Simulation summary

Y2Re4SiGeC2 (Amm2); DFT-PBEsol; mean atomic volume 15.5 Å³ per atom